Calculated properties

Compound & Symmetry & System & Method & Remark & Result \\
\hline
4H-SiC, doped with 10^17.5 cm⁻³ Al and 10^17.2 cm⁻³ Sn, grown at 1950 °C with anion share 1 and 10^−1 bar of hydrogen & - & - & r2SCAN & hydrogen from H2 or its compound with the anion, whichever gives it the lower chemical potential & log₁₀(p/cm⁻³) 17.09; acceptor level EA 0.160 eV; base-10 logarithm of the compensating charge per cubic centimeter 12.99; solute supersaturation Δμ 0.0458 eV \\
AlNdTeO6 & P312 & - & DFT-PBEsol & - & formation energy -2.39 eV atom⁻¹ \\
SiGeO4 with the LAU topology at 235 K and 3 bar & - & - & PBE-D3(BJ) & - & energy relative to quartz 17.8 kJ/mol per T \\
La-Ir-Al compound LaIr3Al2 & P6/mmm & - & DFT-r2SCAN & - & density 12.14 g/cm^3; formation energy with respect to competing phases 40 meV/atom; cohesion energy 6.33 eV atom⁻¹; density of states at the Fermi energy 0.58 per eV per atom \\
sodium thorium arsenide Na2ThAs2 & P6_3/mmc & - & DFT-r2SCAN & - & net magnetic moment μ 0.00 Bohr magnetons per atom \\
köttigite (Zn3(AsO4)2·8H2O) & - & - & r2SCAN+rVV10 & - & volume 8.2 Å³ per atom \\
sodium rhenium nitride NaReN2 & P6_3/mmc & (0001) slab & DFT-r2SCAN & - & VBM depth below vacuum 2.44 eV \\
Ta Σ5(210) with two B & - & - & DFT-PBE & - & γGB -1.24 J m-2; embrittlement potency -1.09 eV per solute; segregation energy of the most weakly bound solute -1.61 eV; grain boundary expansion 0.592 Å \\
ZrNF & P-42_1m & - & HSE06+D3 & - & calculated Eg 3.11 eV \\
potassium calcium copper chloride KCa2CuCl6 & R3 & - & rev-vdW-DF2 & - & volume 26.7 Å³ per atom \\
Be5Al3B4H & R3m & no spin & DFT-r2SCAN & - & formation energy 0.04 eV atom⁻¹ \\
Be2P2Se6 & P-1 & - & HSE06+D3 & - & calculated lowest direct bandgap 1.91 eV; density 4.47 g/cm^3; formation energy with respect to competing phases 98 meV/atom \\
neutral charge state of OV in 3C-SiC under an applied strain of (+1.5, +1.5, −1)% & - & - & ΔSCF r2SCAN with Berry-phase dipoles & - & Δμz -0.623 D \\
HfO2: polar orthorhombic HfO2 with 1 N added and 3 O removed, in charge state −1, structure 545805 & - & - & PBEsol & - & E − E_initial -0.77 eV \\
potassium copper scandium telluride KCuSc2Te4 & P2/m & element: Cu, temperature: 600, vacancies: 0 & PET-MAD corrected by r2SCAN, by classical dynamics & - & log10 tracer self-diffusion coefficient of copper at 600 K with no defects introduced (DFT-corrected force-field MD, value or upper bound) -5.34 cm²/s; log₁₀ σ_Cu (ionic, 600 K, perfect crystal, MD with DFT-corrected potential, value or upper limit) -1.26 S/cm; Arrhenius barrier E_act for Cu diffusion in the ideal crystal, by MD with a DFT-corrected force field 0.22 eV \\
lead thorium fluoride PbThF8 & P422 & - & PET-MAD, harmonic (on a structure that the potential relaxed and DFT didn't) & - & MLIP-predicted lowest ω_opt(Γ) (< 0 if imaginary) -63 cm⁻¹; MLIP highest zone-center phonon frequency without the non-analytical correction 588 cm⁻¹; phonon ω_min over cell-doubling q (ML potential, < 0 if imaginary) -33 cm⁻¹; MLIP minimum phonon frequency ω_min (negative if imaginary, otherwise 0) -63 cm⁻¹; MLIP maximum phonon frequency 588 cm⁻¹ \\